RPBE predicts that BaPbZr₂O₆ in I4̄2m has a harmonic mean of the directional hole effective masses of 1.246 m₀.
DFT (PBE) predicts that Li₂Co₃TaO₈ in R3̄m (uniaxial strain ∥ [0001]: +2%, transverse dimensions constant) has a harmonic mean of the directional hole effective masses of 2.464 m₀.
r2SCAN meta-GGA predicts that MgCdSnGeO6 in R3 has a harmonic mean of the directional hole effective masses of 1.956 m₀.
DFT-LDA predicts that ordered AlAs₀.₇₅P₀.₂₅ in P4̄3m has a harmonic mean of the directional hole effective masses of 0.259 m₀, an isotropic shear modulus μ (Hill approximation) of 42.66 GPa, an isotropic Young's modulus in the Voigt–Reuss–Hill (VRH) scheme of 108.5 GPa, an elastic constant C11 of 117.8 GPa and an elastic constant C12 of 60.19 GPa.
DFT (PBEsol) predicts that ordered CsSrCl₁.₅I₁.₅ in P4̄m2 (remark: doubtful) has a harmonic mean of the directional hole effective masses of 5.491 m₀.
r2SCAN meta-GGA gives BaZrO3 in I4/m a harmonic mean of the directional hole effective masses of 2.274 m₀.
PBE+D3(BJ) predicts that ordered W₀.₅Mo₀.₅S₁.₂₅Se₀.₇₅ in Cm (+6.75% shear, axes [001] and [010]) has a harmonic mean of the directional hole effective masses of 0.756 m₀, an E_strain of 22.51 meV/atom and a τ_shear of 5.790 GPa.
LDA (VWN) gives ordered Mg₀.₅Zn₀.₅Se in R3m a harmonic mean of the directional hole effective masses of 0.293 m₀.
DFT (PBE) gives MgZn₅O₆ in Cm ((001) plane strained biaxially by -0.8%) a harmonic mean of the directional hole effective masses of 0.591 m₀, an E_strain of 0.909 meV/atom and a mean in-plane stress (negative in compression) of -1.363 GPa.
DFT (PBE) gives BaAl₂HfO₆ in P2₁/m a harmonic mean of the directional hole effective masses of 1.462 m₀.
r2SCAN meta-GGA gives PbCdTe2 in P3m1 (remark: doubtful) a harmonic mean of the directional hole effective masses of 0.485 m₀.
DFT (PBE) predicts that Mg₂SnS₄ in Pnma (uniaxial strain ∥ [010]: +2.4%, transverse dimensions constant) has a harmonic mean of the directional hole effective masses of 0.987 m₀, an E_strain of 2.875 meV/atom and a longitudinal stress in uniaxial tension (+) or compression (−) of 1.757 GPa.